compound & symmetry & functional & D$_{calc}$ [g/cc] & decomposition energy ΔE$_{d}$ (compound minus competing phases) [meV atom⁻¹] & energy of cohesion [eV per atom] & Fermi-level density of states [per eV per atom] \\
\hline
palladium indium arsenide Pd$_{5}$InAs & P4/mmm, tetragonal & r2SCAN & 10.60 & -43 & 4.21 & 0.15 \\